- amorphous In-Ga-Zn oxide (In:Ga:Zn = 4:1:1), O atom (bonded to 3 In and 1 Ga; 3.98 Å from the defect) at interstitial H (charge +1; as a hydroxyl; nearest metals In at 2.7 Å, In at 2.8 Å, In at 2.9 Å, In at 3.0 Å and In at 3.1 Å): r2SCAN (remark: not checked against measurements; a learned potential made the glass; includes a lasting rearrangement of the glass; without the cell's charged background, about 0.2 eV higher per unit of positive charge; with the core hole its sign may differ) initial-state O 1s core-level shift (CLS) from the mean O binding energy in the defect-free film 0.29 eV, initial-state O 1s core-level binding energy shift relative to the same atom in the defect-free structure 0.08 eV
- non-crystalline Ga₂O₃, O atom (bonded to 3 Ga; 3.91 Å from the defect) at an O vacancy holding one H (charge +1; as H on metal; the missing O was bonded to 4 Ga; nearest metals Ga at 1.8 Å, Ga at 2.1 Å, Ga at 2.2 Å, Ga at 2.3 Å and Ga at 3.4 Å): r2SCAN (remark: not checked against measurements; a learned potential made the glass; without the cell's charged background, about 0.2 eV higher per unit of positive charge; with the core hole its sign may differ) initial-state O 1s core-level shift (CLS) from the mean O binding energy in the defect-free film 0.85 eV, initial-state O 1s core-level binding energy shift relative to the same atom in the defect-free structure 0.33 eV
- a-InGaZnO₄ (low density, 4.75 g/cc), O atom (neighbours Ga at 1.81 Å (which has 4 O), Zn at 1.98 Å (4 O), In at 2.14 Å (5 O); 3.23 Å from the defect) at an O vacancy holding one H (charge -1; as H on metal; the missing O was bonded to 2 In and 1 Ga; nearest metals Ga at 1.6 Å, In at 2.3 Å, Ga at 3.3 Å, In at 3.6 Å and In at 3.7 Å): r2SCAN (remark: not checked against measurements; a learned potential made the glass; metals trap two of the electrons, and in HSE06 such forms are almost never as stable as charge +1; without the cell's charged background, about 0.2 eV higher per unit of positive charge; with the core hole its sign may differ) initial-state O 1s core-level shift (CLS) from the mean O binding energy in the defect-free film -0.46 eV, initial-state O 1s core-level binding energy shift relative to the same atom in the defect-free structure -0.90 eV
- amorphous In-Ga oxide (In:Ga = 1:1), O atom (bonded to 1 In and 2 Ga; 3.58 Å from the defect) at an O vacancy holding one H (charge +1; as H on metal; the missing O was bonded to 2 In and 1 Ga; nearest metals Ga at 1.7 Å, In at 2.1 Å, In at 2.8 Å, Ga at 3.1 Å and Ga at 3.2 Å): r2SCAN (remark: not checked against measurements; a learned potential made the glass; without the cell's charged background, about 0.2 eV higher per unit of positive charge; with the core hole its sign may differ) initial-state O 1s core-level shift (CLS) from the mean O binding energy in the defect-free film 0.48 eV, initial-state O 1s core-level binding energy shift relative to the same atom in the defect-free structure -0.01 eV